{"compound": "MoZrS₂SeTe", "space_group": "No. 1", "method": "revTPSS", "remark": "doubtful: it includes the strain energy of another functional's geometry", "alloy formation enthalpy from the Cm parent compounds Mo₂S₂SeTe and Zr₂S₂SeTe [meV/atom]": 74.67}